Calculated properties

| crystal | case | method | remark | d_min(O–H) [Å] | longest O–H bond length [Å] | bond length d(O-Zn) [Å] | H···acceptor distance of the hydrogen bond donated to O [Å] |
|---|---|---|---|---|---|---|---|
| hydroxylated wurtzite ZnO(0001) (5.6 bridging OH/nm²) | surface O atom (bonded to 2 H and Zn; donating an H bond to O; 0.6 Å above the adsorbate-free surface's top heavy atom) beside reacted trisilylamine (split into H8NSi3 (on O and Zn) and H (on Zn)), θ = 0.92 nm⁻² | r2SCAN+rVV10 | the slab has an unscreened polarization field; other products may be lower | 0.96 | 1.02 | 2.06 | 1.56 |